Simulation summary

ordered Bi2Se1.5Te1.5, freestanding sheet | revPBE+D3(BJ) | electron affinity: 4.53 eV
ordered AlSe0.5S0.5, freestanding sheet, both in-plane lattice constants changed by -1.5% | PBE+D3 (remark: doubtful) | electron affinity: 4.00 eV
SnSSe, sheet | r2SCAN (remark: doubtful) | electron affinity: 5.67 eV
Hf1 Pt1 S2 Se2, freestanding sheet | r2SCAN (remark: doubtful) | electron affinity: 4.89 eV
Pb1 Se2 Zn1, freestanding sheet, both in-plane lattice constants changed by +3% | LDA (remark: doubtful) | electron affinity: 5.83 eV
ordered Sb2S0.5Se2.5, freestanding sheet | PBEsol | electron affinity: 4.90 eV
ordered W0.5Mo0.5S2, freestanding sheet, uniaxially strained in-plane by +1%, normal to a shortest lattice vector | PBEsol | electron affinity: 4.11 eV
PbO, sheet, on the lattice of SnO | PBE | electron affinity: 1.83 eV
Bi2 Te4 Zn1, freestanding sheet, keeping the MnBi2Te4 lattice | PBEsol | electron affinity: 4.53 eV
B2 N1 P1, freestanding sheet, ε = +1.6% along the shortest lattice translation, zero transverse strain | LAK | electron affinity: 2.98 eV
In1 Se1, freestanding sheet | r2SCAN | electron affinity: 4.26 eV
Ca2 O1 Se6 Sn1, freestanding sheet | PBE (remark: doubtful) | electron affinity: 4.39 eV
S2 W1, freestanding sheet | HSE06@PBE | electron affinity: 3.39 eV
CdZnF4, sheet, +1.2% uniaxial strain along a shortest lattice vector | LAK | electron affinity: 4.49 eV
ordered GeS0.5Se0.5, freestanding sheet | PBE | electron affinity: 3.26 eV
VSSe, sheet | PBE+U (remark: doubtful) | electron affinity: 6.23 eV
Cl1 Sc1 Te1, freestanding sheet, ε = +2% along the shortest lattice translation, zero transverse strain | r²SCAN+rVV10 | electron affinity: 4.91 eV
Mg4I5Br3, sheet, +4.5% biaxial strain in its plane | PBE | electron affinity: 3.08 eV
Cd1 Ge1 I6, freestanding sheet, both in-plane lattice constants changed by +0.8% | PBE | electron affinity: 5.66 eV
Bi5 S9 Sb1, freestanding sheet | PBEsol | electron affinity: 5.28 eV
Bi1 Sb1 Sn1 Te4, freestanding sheet, both in-plane lattice constants changed by +2% | r2SCAN | electron affinity: 4.48 eV
Br5 Cl1 Ge1 Zn1, freestanding sheet | PBEsol (remark: doubtful) | electron affinity: 5.34 eV
ordered PbS0.5Se0.5, freestanding sheet, both in-plane lattice constants changed by +1% | HSE06 (remark: doubtful) | electron affinity: 2.81 eV
Te2 W1, freestanding sheet | PBE0@PBE | electron affinity: 2.99 eV